DFT results

compound & space group & system & method & remark & surface energy [J/m2] & experimental value \\
\hline
VGe$_2$Sb & R3m, no. 160 & (11-20) slab, 3.6 Å thick & PBE & doubtful: it includes the strain energy of another functional's geometry & 0.6 & - \\
Ti2SiGe & P2/m & (110) surface, 6.8 Å film & PBE & - & 1.2 & - \\
MgO (magnesium oxide) & - & (110) slab, 16.5 Å thick & PET-OMAD-S+D3(BJ) (machine-learned potential) & - & 2.9 & MgO (Fm-3m): surface energy 1.2 J/m² (single crystal, solid-vapour) \\
C40 VSi2 & P6222 & (0001) surface, 10.5 Å film & PET-OMat-S (machine-learned potential) & - & 2.0 & - \\
Cr$_2$In & I4/mmm, no. 139 & (101) slab, 8.6 Å thick & PBEsol & - & 2.0 & - \\
InGa$_2$As$_3$ & P3m1, no. 156 & (11-20) slab, 6.2 Å thick & PET-MAD-S 1.6 (machine-learned potential) & - & 0.6 & - \\
orthorhombic LaGaO3 & Pnma & (001) surface, 11.0 Å film & PBEsol & - & 1.2 & - \\
ScCuS$_2$ & P3m1, no. 156 & (11-20) slab, 9.4 Å thick & PW91 & doubtful: it includes the strain energy of another functional's geometry & 0.7 & - \\
Fe$_3$NiSi$_2$ & Amm2, no. 38 & (010) slab, 3.9 Å thick & PBEsol & - & 1.8 & - \\
ZrTiO4 & P2/c & (001) surface, 5.1 Å film & PBEsol & - & 1.1 & - \\
TiMoNi4 & C2/m & (110) surface, 7.5 Å film & PBEsol & - & 2.9 & - \\
SrAg2As2 & P4/nmm & (100) surface, 11.0 Å film & PBEsol & - & 0.8 & - \\
Ta$_2$WRu & P4/mmm, no. 123 & (110) slab, 4.5 Å thick & MACE-MPA-0 (machine-learned potential) & - & 2.6 & - \\
GeSiO4 & Cmmm & (010) surface, 12.3 Å film & WC & doubtful: it includes the strain energy of another functional's geometry & 1.1 & - \\
HfZrVN$_3$ & P3m1, no. 156 & (11-20) slab, 6.3 Å thick & PET-OMat-S (machine-learned potential) & - & 2.2 & - \\
CoPtNi & I4mm, no. 107 & (110) slab, 7.4 Å thick & PET-OMat-S (machine-learned potential) & - & 2.2 & - \\
TaSiC2 & R3m & (11-20) surface, 8.0 Å film & PBEsol & - & 2.1 & - \\
MoNiSi & F-43m, no. 216 & (110) slab, 5.9 Å thick & PET-OMat-S (machine-learned potential) & - & 1.6 & - \\
Mn$_2$SiGe & P2$_1$, no. 4 & (100) slab, 13.8 Å thick & CHGNet 0.3.0 (machine-learned potential) & - & 0.8 & - \\
TaNbAs$_4$ & Cm, no. 8 & (010) slab, 5.1 Å thick & r²SCAN & - & 1.7 & - \\
TiPtSiGe & Pmn2$_1$, no. 31 & (100) slab, 3.6 Å thick & PBE & - & 1.3 & - \\
ThOs$_2$Si$_2$ & I4/mmm, no. 139 & (100) slab, 4.2 Å thick & PET-OMat-S (machine-learned potential) & - & 2.1 & - \\
Pb3Se2Te & C2/c & (010) surface, 19.8 Å film & rev-vdW-DF2 & doubtful: it includes the strain energy of another functional's geometry & 0.5 & - \\
NbW & Cmmm, no. 65 & (010) slab, 11.4 Å thick & PBE & - & 2.7 & - \\